Simulation summary

crystal, space group, theory, remark, effective mass of electrons [m_0]
rhombohedral YCd2SbO6, "R3, #146", mBJ, -, 0.39
cubic LiNbRhIn, "F-43m, #216", r2SCAN meta-GGA, -, 0.32
triclinic InPOTeSe2, "P1, #1", r2SCAN meta-GGA, doubtful, 0.85
cubic AlVO4, "Fd-3m, #227", r2SCAN+D3(BJ)-ATM, -, 2.85
rhombohedral ordered ZnS0.25Se0.25Te0.5, "R3m, #160", r2SCAN meta-GGA, -, 0.15
GaAlB2N4, Amm2, mBJ, doubtful, 0.59
hexagonal RbKNaAs, "P63mc, #186", MS-PBEl, -, 0.13
RbBaSb, P4/nmm, GGA-PBEsol, -, 0.26
AgAlGeSe2S2, C2, r2SCAN meta-GGA, -, 0.26
tetragonal CaZn4Se5, "I-4m2, #119", r2SCAN meta-GGA, -, 0.16
orthorhombic B5N2P2As, "Imm2, #44", GGA-PBEsol, -, 0.29
triclinic GaAsS3Se, "P1, #1", r2SCAN meta-GGA, -, 0.80